Calculated properties

## ZrNi5Al4 (P4/mmm)
r²SCAN results
average Bader volume per Zr atom: 14.3 Å^3
average Bader volume per Ni atom: 17.6 Å^3
average Bader volume per Al atom: 5.9 Å^3

## Zr2Pd4ZnAl (P-3m1)
r²SCAN results
average Bader volume per Zr atom: 14.2 Å^3
average Bader volume per Pd atom: 21.3 Å^3
average Bader volume per Zn atom: 13.8 Å^3
average Bader volume per Al atom: 8.6 Å^3

## C13H10Br2N2O (C2/c)
r2SCAN+rVV10 results
average Bader volume per C atom: 10.0 Å^3
average Bader volume per H atom: 5.5 Å^3
average Bader volume per O atom: 15.6 Å^3
average Bader volume per N atom: 14.0 Å^3
average Bader volume per Br atom: 37.7 Å^3

## RbPaVO4 (Imma)
r2SCAN+U results
average Bader volume per Rb atom: 24.8 Å^3
average Bader volume per Pa atom: 17.1 Å^3
average Bader volume per V atom: 12.3 Å^3
average Bader volume per O atom: 15.4 Å^3